{"compound": "amorphous indium gallium oxide with an atomic In:Ga ratio of 1:1", "system": "In atom (neighbours O at 2.12, 2.14, 2.22, 2.24, 2.31 and 2.44 Å; nearest metal In at 3.10 Å; 4.93 Å from the defect) at an O vacancy (charge +1; the missing O was bonded to 1 In and 2 Ga; nearest metals Ga at 1.7 Å, Ga at 1.7 Å, In at 2.6 Å, In at 3.6 Å and In at 3.9 Å)", "method": "LAK on r2SCAN geometries", "remark": "not checked against measurements; a learned potential made the glass; the isotropic part lacks core polarization; this form is never the stable one in HSE06", "a_iso(¹¹⁵In) [MHz]": 120, "smallest-magnitude principal value of the ¹¹⁵In hyperfine tensor [MHz]": 118, "principal value of A(¹¹⁵In) with the second-largest magnitude [MHz]": 118, "principal ¹¹⁵In hyperfine coupling constant of greatest magnitude [MHz]": 125}
{"compound": "amorphous indium zinc oxide with an atomic In:Zn ratio of 1:1", "system": "In atom (neighbours O at 2.08, 2.14, 2.15, 2.17 and 2.24 Å; nearest metal In at 3.16 Å; 2.18 Å from the defect) at an O vacancy (charge +1; the missing O was bonded to 4 In; nearest metals In at 1.9 Å, In at 2.2 Å, In at 2.7 Å, In at 2.7 Å and Zn at 3.1 Å)", "method": "LAK on r2SCAN geometries", "remark": "not checked against measurements; a learned potential made the glass; it may ionize in a larger cell; the isotropic part lacks core polarization; this form is never the stable one in HSE06", "a_iso(¹¹⁵In) [MHz]": 370, "smallest-magnitude principal value of the ¹¹⁵In hyperfine tensor [MHz]": 352, "principal value of A(¹¹⁵In) with the second-largest magnitude [MHz]": 354, "principal ¹¹⁵In hyperfine coupling constant of greatest magnitude [MHz]": 403}
{"compound": "amorphous In-Zn oxide (In:Zn = 2:1)", "system": "In atom (neighbours O at 2.07, 2.15, 2.20, 2.20, 2.24 and 2.29 Å; nearest metal In at 3.00 Å; 3.66 Å from the defect) at an O vacancy (charge +1; the missing O was bonded to 2 In and 2 Zn; nearest metals In at 1.8 Å, Zn at 2.3 Å, Zn at 2.6 Å, In at 2.6 Å and Zn at 3.3 Å)", "method": "LAK on r2SCAN geometries", "remark": "not checked against measurements; a learned potential made the glass; it may ionize in a larger cell; the isotropic part lacks core polarization; this form is never the stable one in HSE06", "a_iso(¹¹⁵In) [MHz]": 93.0, "smallest-magnitude principal value of the ¹¹⁵In hyperfine tensor [MHz]": 89.0, "principal value of A(¹¹⁵In) with the second-largest magnitude [MHz]": 89.0, "principal ¹¹⁵In hyperfine coupling constant of greatest magnitude [MHz]": 102}
{"compound": "amorphous oxide with a metal composition of In:Ga:Zn = 1:2:1", "system": "In atom (neighbours O at 2.08, 2.10, 2.15, 2.16 and 2.18 Å; nearest metal In at 3.04 Å; 2.23 Å from the defect) at an O vacancy (charge +1; the missing O was bonded to 2 In, 1 Ga and 1 Zn; nearest metals Zn at 2.1 Å, In at 2.2 Å, In at 2.3 Å, Ga at 2.5 Å and In at 3.3 Å)", "method": "HSE06 on r2SCAN geometries", "remark": "not checked against measurements; a learned potential made the glass; this method's Ga and In couplings were 30 to 70% too small in two measured radicals; the isotropic part lacks core polarization; this form is never the stable one in HSE06", "a_iso(¹¹⁵In) [MHz]": 266, "smallest-magnitude principal value of the ¹¹⁵In hyperfine tensor [MHz]": 254, "principal value of A(¹¹⁵In) with the second-largest magnitude [MHz]": 256, "principal ¹¹⁵In hyperfine coupling constant of greatest magnitude [MHz]": 289}
{"compound": "amorphous InGaZnO4 of low density (5.24 g/cm³)", "system": "In atom (neighbours O at 2.13, 2.18, 2.18, 2.23, 2.25 and 2.31 Å; nearest metal Zn at 3.17 Å; 3.55 Å from the defect) at interstitial H (charge 0; as H on metal; nearest metals Zn at 1.8 Å, In at 2.4 Å, Zn at 2.6 Å, In at 2.7 Å and Zn at 2.8 Å)", "method": "LAK on r2SCAN geometries", "remark": "a learned potential made the glass; the structure isn't a minimum in HSE06; the isotropic part lacks core polarization; this form is never the stable one in HSE06", "a_iso(¹¹⁵In) [MHz]": -42.1, "smallest-magnitude principal value of the ¹¹⁵In hyperfine tensor [MHz]": -41.0, "principal value of A(¹¹⁵In) with the second-largest magnitude [MHz]": -41.7, "principal ¹¹⁵In hyperfine coupling constant of greatest magnitude [MHz]": -43.4}
{"compound": "amorphous indium gallium oxide with an atomic In:Ga ratio of 2:1", "system": "In atom (neighbours O at 2.15, 2.17, 2.21, 2.30, 2.42, 2.46 and 2.58 Å; nearest metal In at 3.08 Å; 4.04 Å from the defect) at an O vacancy (charge +1; the missing O was bonded to 4 In; nearest metals In at 1.9 Å, In at 2.1 Å, In at 2.3 Å, In at 2.5 Å and Ga at 3.4 Å)", "method": "LAK on r2SCAN geometries", "remark": "not checked against measurements; a learned potential made the glass; it may ionize in a larger cell; the isotropic part lacks core polarization; this form is never the stable one in HSE06", "a_iso(¹¹⁵In) [MHz]": 142, "smallest-magnitude principal value of the ¹¹⁵In hyperfine tensor [MHz]": 141, "principal value of A(¹¹⁵In) with the second-largest magnitude [MHz]": 142, "principal ¹¹⁵In hyperfine coupling constant of greatest magnitude [MHz]": 142}
{"compound": "amorphous In-Zn oxide (In:Zn = 1:3)", "system": "In atom (neighbours O at 2.10, 2.15, 2.15, 2.16 and 2.22 Å; nearest metal Zn at 2.99 Å; 4.89 Å from the defect) at an O vacancy (charge +1; the missing O was bonded to 1 In and 3 Zn; nearest metals Zn at 2.0 Å, Zn at 2.2 Å, In at 2.4 Å, Zn at 2.8 Å and Zn at 3.4 Å)", "method": "DFT (r2SCAN)", "remark": "not checked against measurements; a learned potential made the glass; it may ionize in a larger cell; this method's Ga and In couplings were 30 to 70% too small in two measured radicals; the isotropic part lacks core polarization; this form is never the stable one in HSE06", "a_iso(¹¹⁵In) [MHz]": 74.5, "smallest-magnitude principal value of the ¹¹⁵In hyperfine tensor [MHz]": 74.2, "principal value of A(¹¹⁵In) with the second-largest magnitude [MHz]": 74.5, "principal ¹¹⁵In hyperfine coupling constant of greatest magnitude [MHz]": 74.8}
{"compound": "amorphous oxide with a metal composition of In:Ga:Zn = 1:1:2", "system": "In atom (neighbours O at 2.06, 2.22, 2.26, 2.33, 2.52 and 2.55 Å; nearest metal Zn at 2.77 Å; 2.78 Å from the defect) with the most spin in its sphere at an O vacancy (charge +1; the missing O was bonded to 2 In and 2 Zn; nearest metals Zn at 1.7 Å, In at 2.3 Å, In at 2.8 Å, Zn at 3.1 Å and Ga at 3.1 Å)", "method": "DFT (r2SCAN)", "remark": "not checked against measurements; a learned potential made the glass; it may ionize in a larger cell; this method's Ga and In couplings were 30 to 70% too small in two measured radicals; the isotropic part lacks core polarization; this form is never the stable one in HSE06", "a_iso(¹¹⁵In) [MHz]": 2473, "smallest-magnitude principal value of the ¹¹⁵In hyperfine tensor [MHz]": 2427, "principal value of A(¹¹⁵In) with the second-largest magnitude [MHz]": 2431, "principal ¹¹⁵In hyperfine coupling constant of greatest magnitude [MHz]": 2559}
{"compound": "amorphous oxide with a metal composition of In:Ga:Zn = 4:2:3", "system": "In atom (neighbours O at 2.14, 2.16, 2.17, 2.21, 2.24 and 2.33 Å; nearest metal Zn at 3.15 Å; 2.84 Å from the defect) at interstitial H (charge 0; as H on metal; nearest metals Zn at 1.8 Å, Ga at 2.6 Å, Zn at 2.8 Å, In at 2.8 Å and In at 3.1 Å)", "method": "HSE06 on r2SCAN geometries", "remark": "a learned potential made the glass; the structure isn't a minimum in HSE06; this method's Ga and In couplings were 30 to 70% too small in two measured radicals; the isotropic part lacks core polarization; this form is never the stable one in HSE06", "a_iso(¹¹⁵In) [MHz]": -42.0, "smallest-magnitude principal value of the ¹¹⁵In hyperfine tensor [MHz]": -41.1, "principal value of A(¹¹⁵In) with the second-largest magnitude [MHz]": -42.0, "principal ¹¹⁵In hyperfine coupling constant of greatest magnitude [MHz]": -42.9}
{"compound": "amorphous In-Ga-Zn oxide (In:Ga:Zn = 2:1:2)", "system": "In atom (neighbours O at 2.08, 2.09, 2.12, 2.24 and 2.29 Å; nearest metal Zn at 3.15 Å; 4.44 Å from the defect) at an O vacancy (charge +1; the missing O was bonded to 3 In and 1 Ga; nearest metals Ga at 1.8 Å, In at 2.4 Å, In at 2.4 Å, In at 2.5 Å and Ga at 3.6 Å)", "method": "LAK on r2SCAN geometries", "remark": "not checked against measurements; a learned potential made the glass; the isotropic part lacks core polarization; this form is never the stable one in HSE06", "a_iso(¹¹⁵In) [MHz]": 61.0, "smallest-magnitude principal value of the ¹¹⁵In hyperfine tensor [MHz]": 60.0, "principal value of A(¹¹⁵In) with the second-largest magnitude [MHz]": 60.7, "principal ¹¹⁵In hyperfine coupling constant of greatest magnitude [MHz]": 62.3}
{"compound": "amorphous In-Ga-Zn oxide (In:Ga:Zn = 5:1:6)", "system": "In atom (neighbours O at 2.13, 2.14, 2.23, 2.23, 2.25 and 2.43 Å; nearest metal Zn at 3.29 Å; 3.11 Å from the defect) at interstitial H (charge 0; as H on metal; nearest metals Ga at 1.8 Å, Zn at 2.6 Å, Zn at 2.7 Å, Ga at 2.7 Å and In at 3.1 Å)", "method": "DFT (r2SCAN)", "remark": "a learned potential made the glass; this method's Ga and In couplings were 30 to 70% too small in two measured radicals; the isotropic part lacks core polarization; this form is never the stable one in HSE06", "a_iso(¹¹⁵In) [MHz]": -47.4, "smallest-magnitude principal value of the ¹¹⁵In hyperfine tensor [MHz]": -46.0, "principal value of A(¹¹⁵In) with the second-largest magnitude [MHz]": -46.3, "principal ¹¹⁵In hyperfine coupling constant of greatest magnitude [MHz]": -49.9}
{"compound": "amorphous indium gallium oxide with an atomic In:Ga ratio of 1:5", "system": "In atom (neighbours O at 2.08, 2.11, 2.18, 2.18 and 2.35 Å; H at 2.00 Å; nearest metal Ga at 3.08 Å; 2.0 Å from the defect) at an O vacancy holding two H (charge +1; as two H on metals; the missing O was bonded to 1 In and 3 Ga; nearest metals Ga at 2.1 Å, Ga at 2.3 Å, In at 2.3 Å, Ga at 2.9 Å and In at 3.6 Å)", "method": "HSE06 on r2SCAN geometries", "remark": "a learned potential made the glass; the structure isn't a minimum in HSE06; this method's Ga and In couplings were 30 to 70% too small in two measured radicals; the isotropic part lacks core polarization; this form is never the stable one in HSE06", "a_iso(¹¹⁵In) [MHz]": 18.2, "smallest-magnitude principal value of the ¹¹⁵In hyperfine tensor [MHz]": 16.2, "principal value of A(¹¹⁵In) with the second-largest magnitude [MHz]": 16.8, "principal ¹¹⁵In hyperfine coupling constant of greatest magnitude [MHz]": 21.7}
{"compound": "amorphous oxide with a metal composition of In:Ga:Zn = 4:1:1", "system": "In atom (neighbours O at 2.03, 2.07, 2.11 and 2.13 Å; nearest metal Ga at 3.25 Å; 2.49 Å from the defect) at an O vacancy (charge +1; the missing O was bonded to 4 In; nearest metals In at 2.2 Å, In at 2.3 Å, In at 2.5 Å, In at 2.7 Å and Ga at 3.3 Å)", "method": "HSE06 on r2SCAN geometries", "remark": "not checked against measurements; a learned potential made the glass; it may ionize in a larger cell; this method's Ga and In couplings were 30 to 70% too small in two measured radicals; the isotropic part lacks core polarization; this form is never the stable one in HSE06", "a_iso(¹¹⁵In) [MHz]": 175, "smallest-magnitude principal value of the ¹¹⁵In hyperfine tensor [MHz]": 172, "principal value of A(¹¹⁵In) with the second-largest magnitude [MHz]": 173, "principal ¹¹⁵In hyperfine coupling constant of greatest magnitude [MHz]": 180}
{"compound": "amorphous In-Zn oxide (In:Zn = 5:1)", "system": "In atom (neighbours O at 2.10, 2.12, 2.15, 2.18 and 2.22 Å; nearest metal In at 3.20 Å; 3.93 Å from the defect) at an O vacancy (charge +1; the missing O was bonded to 3 In; nearest metals In at 2.1 Å, In at 2.5 Å, In at 2.6 Å, In at 3.1 Å and In at 3.3 Å)", "method": "HSE06 on r2SCAN geometries", "remark": "not checked against measurements; a learned potential made the glass; it may ionize in a larger cell; this method's Ga and In couplings were 30 to 70% too small in two measured radicals; the isotropic part lacks core polarization; this form is never the stable one in HSE06", "a_iso(¹¹⁵In) [MHz]": 136, "smallest-magnitude principal value of the ¹¹⁵In hyperfine tensor [MHz]": 135, "principal value of A(¹¹⁵In) with the second-largest magnitude [MHz]": 135, "principal ¹¹⁵In hyperfine coupling constant of greatest magnitude [MHz]": 138}
{"compound": "amorphous oxide with a metal composition of In:Ga:Zn = 3:2:1", "system": "In atom (neighbours O at 2.02, 2.06, 2.15 and 2.17 Å; H at 2.40 Å; nearest metal In at 3.20 Å; 2.4 Å from the defect) at an O vacancy holding one H (charge 0; as H on metal; the missing O was bonded to 2 In, 1 Ga and 1 Zn; nearest metals Ga at 1.9 Å, In at 2.4 Å, Zn at 2.5 Å, In at 2.6 Å and In at 3.6 Å)", "method": "DFT (r2SCAN)", "remark": "not checked against measurements; a learned potential made the glass; it may ionize in a larger cell; this method's Ga and In couplings were 30 to 70% too small in two measured radicals; the isotropic part lacks core polarization; this form is never the stable one in HSE06", "a_iso(¹¹⁵In) [MHz]": 61.6, "smallest-magnitude principal value of the ¹¹⁵In hyperfine tensor [MHz]": 54.4, "principal value of A(¹¹⁵In) with the second-largest magnitude [MHz]": 55.7, "principal ¹¹⁵In hyperfine coupling constant of greatest magnitude [MHz]": 74.7}
{"compound": "amorphous In-Ga-Zn oxide (In:Ga:Zn = 3:1:2)", "system": "In atom (neighbours O at 2.08, 2.10, 2.17, 2.17 and 2.25 Å; nearest metal In at 2.98 Å; 2.09 Å from the defect) at an O vacancy (charge +1; the missing O was bonded to 2 In and 1 Ga; nearest metals In at 1.9 Å, In at 2.1 Å, Ga at 2.3 Å, In at 3.3 Å and In at 3.7 Å)", "method": "HSE06 on r2SCAN geometries", "remark": "not checked against measurements; a learned potential made the glass; it may ionize in a larger cell; this method's Ga and In couplings were 30 to 70% too small in two measured radicals; the isotropic part lacks core polarization; this form is never the stable one in HSE06", "a_iso(¹¹⁵In) [MHz]": 1043, "smallest-magnitude principal value of the ¹¹⁵In hyperfine tensor [MHz]": 991, "principal value of A(¹¹⁵In) with the second-largest magnitude [MHz]": 994, "principal ¹¹⁵In hyperfine coupling constant of greatest magnitude [MHz]": 1144}
{"compound": "amorphous In-Ga-Zn oxide (In:Ga:Zn = 3:1:1)", "system": "In atom (neighbours O at 2.03, 2.03, 2.07 and 2.29 Å; nearest metal Ga at 3.23 Å; 2.6 Å from the defect) at an O vacancy (charge +1; the missing O was bonded to 2 In and 1 Ga; nearest metals Ga at 1.9 Å, In at 2.2 Å, In at 2.6 Å, In at 3.5 Å and In at 3.7 Å)", "method": "LAK on r2SCAN geometries", "remark": "not checked against measurements; a learned potential made the glass; it may ionize in a larger cell; the isotropic part lacks core polarization; this form is never the stable one in HSE06", "a_iso(¹¹⁵In) [MHz]": 183, "smallest-magnitude principal value of the ¹¹⁵In hyperfine tensor [MHz]": 182, "principal value of A(¹¹⁵In) with the second-largest magnitude [MHz]": 182, "principal ¹¹⁵In hyperfine coupling constant of greatest magnitude [MHz]": 185}
{"compound": "amorphous In-Ga-Zn oxide (In:Ga:Zn = 2:1:1)", "system": "In atom (neighbours O at 2.11, 2.12, 2.17, 2.20 and 2.21 Å; nearest metal Ga at 3.10 Å; 4.76 Å from the defect) at an O vacancy holding one H (charge 0; as H on metal; the missing O was bonded to 1 In, 1 Ga and 1 Zn; nearest metals Zn at 2.0 Å, Ga at 2.2 Å, In at 2.2 Å, Ga at 3.0 Å and Zn at 3.5 Å)", "method": "HSE06 on r2SCAN geometries", "remark": "not checked against measurements; a learned potential made the glass; the structure isn't a minimum in HSE06; it may ionize in a larger cell; this method's Ga and In couplings were 30 to 70% too small in two measured radicals; the isotropic part lacks core polarization; this form is never the stable one in HSE06", "a_iso(¹¹⁵In) [MHz]": 148, "smallest-magnitude principal value of the ¹¹⁵In hyperfine tensor [MHz]": 135, "principal value of A(¹¹⁵In) with the second-largest magnitude [MHz]": 135, "principal ¹¹⁵In hyperfine coupling constant of greatest magnitude [MHz]": 172}
{"compound": "amorphous oxide with a metal composition of In:Ga:Zn = 1:3:2", "system": "In atom (neighbours O at 2.00, 2.13, 2.17, 2.19 and 2.21 Å; nearest metal Ga at 3.05 Å; 5.24 Å from the defect) at an O vacancy holding one H (charge 0; as H on metal; the missing O was bonded to 1 In and 2 Ga; nearest metals Ga at 1.6 Å, Ga at 1.9 Å, In at 2.5 Å, Zn at 3.3 Å and In at 3.5 Å)", "method": "HSE06 on r2SCAN geometries", "remark": "not checked against measurements; a learned potential made the glass; it may ionize in a larger cell; this method's Ga and In couplings were 30 to 70% too small in two measured radicals; the isotropic part lacks core polarization; this form is never the stable one in HSE06", "a_iso(¹¹⁵In) [MHz]": 61.6, "smallest-magnitude principal value of the ¹¹⁵In hyperfine tensor [MHz]": 60.2, "principal value of A(¹¹⁵In) with the second-largest magnitude [MHz]": 60.4, "principal ¹¹⁵In hyperfine coupling constant of greatest magnitude [MHz]": 64.3}
{"compound": "amorphous oxide with a metal composition of In:Ga:Zn = 1:3:6", "system": "In atom (neighbours O at 2.03, 2.18, 2.18, 2.22 and 2.38 Å; nearest metal Zn at 2.97 Å; 2.14 Å from the defect) at an O vacancy (charge +1; the missing O was bonded to 1 In, 1 Ga and 1 Zn; nearest metals Ga at 2.1 Å, In at 2.1 Å, Zn at 2.5 Å, Zn at 3.2 Å and Ga at 3.4 Å)", "method": "LAK on r2SCAN geometries", "remark": "not checked against measurements; a learned potential made the glass; the isotropic part lacks core polarization; this form is never the stable one in HSE06", "a_iso(¹¹⁵In) [MHz]": 437, "smallest-magnitude principal value of the ¹¹⁵In hyperfine tensor [MHz]": 424, "principal value of A(¹¹⁵In) with the second-largest magnitude [MHz]": 424, "principal ¹¹⁵In hyperfine coupling constant of greatest magnitude [MHz]": 465}
{"compound": "amorphous indium gallium oxide with an atomic In:Ga ratio of 3:1", "system": "In atom (neighbours O at 2.04, 2.10, 2.16, 2.22 and 2.34 Å; nearest metal Ga at 3.16 Å; 2.38 Å from the defect) at an O vacancy (charge +1; the missing O was bonded to 3 In and 1 Ga; nearest metals Ga at 1.8 Å, In at 2.3 Å, In at 2.4 Å, In at 3.2 Å and In at 3.7 Å)", "method": "DFT (r2SCAN)", "remark": "not checked against measurements; a learned potential made the glass; it may ionize in a larger cell; this method's Ga and In couplings were 30 to 70% too small in two measured radicals; the isotropic part lacks core polarization; this form is never the stable one in HSE06", "a_iso(¹¹⁵In) [MHz]": 278, "smallest-magnitude principal value of the ¹¹⁵In hyperfine tensor [MHz]": 269, "principal value of A(¹¹⁵In) with the second-largest magnitude [MHz]": 272, "principal ¹¹⁵In hyperfine coupling constant of greatest magnitude [MHz]": 293}
{"compound": "amorphous form of In2O3", "system": "In atom (neighbours O at 2.05, 2.13, 2.13, 2.28 and 2.28 Å; nearest metal In at 3.21 Å; 5.41 Å from the defect) at an O vacancy (charge +1; the missing O was bonded to 3 In; nearest metals In at 1.9 Å, In at 2.0 Å, In at 2.9 Å, In at 3.6 Å and In at 3.7 Å)", "method": "LAK on r2SCAN geometries", "remark": "not checked against measurements; a learned potential made the glass; it may ionize in a larger cell; the isotropic part lacks core polarization; this form is never the stable one in HSE06", "a_iso(¹¹⁵In) [MHz]": 59.3, "smallest-magnitude principal value of the ¹¹⁵In hyperfine tensor [MHz]": 58.1, "principal value of A(¹¹⁵In) with the second-largest magnitude [MHz]": 58.3, "principal ¹¹⁵In hyperfine coupling constant of greatest magnitude [MHz]": 61.5}
{"compound": "amorphous oxide with a metal composition of In:Ga:Zn = 10:1:1", "system": "In atom (neighbours O at 2.09, 2.15, 2.18, 2.25 and 2.57 Å; nearest metal In at 3.20 Å; 2.31 Å from the defect) at an O vacancy (charge +1; the missing O was bonded to 4 In; nearest metals In at 2.2 Å, In at 2.3 Å, In at 2.4 Å and In at 2.7 Å)", "method": "HSE06 on r2SCAN geometries", "remark": "not checked against measurements; a learned potential made the glass; it may ionize in a larger cell; this method's Ga and In couplings were 30 to 70% too small in two measured radicals; the isotropic part lacks core polarization; this form is never the stable one in HSE06", "a_iso(¹¹⁵In) [MHz]": 612, "smallest-magnitude principal value of the ¹¹⁵In hyperfine tensor [MHz]": 600, "principal value of A(¹¹⁵In) with the second-largest magnitude [MHz]": 601, "principal ¹¹⁵In hyperfine coupling constant of greatest magnitude [MHz]": 637}
{"compound": "amorphous oxide with a metal composition of In:Ga:Zn = 1:4:1", "system": "In atom (neighbours O at 2.10, 2.14, 2.18, 2.19 and 2.28 Å; nearest metal Ga at 2.97 Å; 5.08 Å from the defect) at an O vacancy (charge +1; the missing O was bonded to 1 In and 2 Ga; nearest metals In at 1.6 Å, Ga at 2.6 Å, Ga at 3.1 Å, Zn at 3.3 Å and Ga at 3.4 Å)", "method": "HSE06 on r2SCAN geometries", "remark": "not checked against measurements; a learned potential made the glass; this method's Ga and In couplings were 30 to 70% too small in two measured radicals; the isotropic part lacks core polarization; this form is never the stable one in HSE06", "a_iso(¹¹⁵In) [MHz]": 43.7, "smallest-magnitude principal value of the ¹¹⁵In hyperfine tensor [MHz]": 43.4, "principal value of A(¹¹⁵In) with the second-largest magnitude [MHz]": 43.6, "principal ¹¹⁵In hyperfine coupling constant of greatest magnitude [MHz]": 44.1}
{"compound": "amorphous indium gallium oxide with an atomic In:Ga ratio of 1:2", "system": "In atom (neighbours O at 2.09, 2.09 and 2.28 Å; nearest metal Ga at 3.04 Å; 2.22 Å from the defect) with the most spin in its sphere at an O vacancy holding one H (charge 0; as H on metal; the missing O was bonded to 2 In and 1 Ga; nearest metals Ga at 1.8 Å, In at 2.2 Å, In at 2.3 Å, Ga at 3.0 Å and Ga at 3.4 Å)", "method": "DFT (r2SCAN)", "remark": "not checked against measurements; a learned potential made the glass; this method's Ga and In couplings were 30 to 70% too small in two measured radicals; the isotropic part lacks core polarization; this form is never the stable one in HSE06", "a_iso(¹¹⁵In) [MHz]": 7598, "smallest-magnitude principal value of the ¹¹⁵In hyperfine tensor [MHz]": 7504, "principal value of A(¹¹⁵In) with the second-largest magnitude [MHz]": 7505, "principal ¹¹⁵In hyperfine coupling constant of greatest magnitude [MHz]": 7785}
{"compound": "amorphous oxide with a metal composition of In:Ga:Zn = 5:1:3", "system": "In atom (neighbours O at 2.11, 2.11, 2.12, 2.14 and 2.15 Å; nearest metal Ga at 3.05 Å; 4.4 Å from the defect) at an O vacancy (charge +1; the missing O was bonded to 3 In and 1 Zn; nearest metals Zn at 1.8 Å, In at 2.1 Å, In at 2.2 Å, In at 2.8 Å and Zn at 3.0 Å)", "method": "DFT (r2SCAN)", "remark": "not checked against measurements; a learned potential made the glass; it may ionize in a larger cell; this method's Ga and In couplings were 30 to 70% too small in two measured radicals; the isotropic part lacks core polarization; this form is never the stable one in HSE06", "a_iso(¹¹⁵In) [MHz]": 225, "smallest-magnitude principal value of the ¹¹⁵In hyperfine tensor [MHz]": 220, "principal value of A(¹¹⁵In) with the second-largest magnitude [MHz]": 221, "principal ¹¹⁵In hyperfine coupling constant of greatest magnitude [MHz]": 233}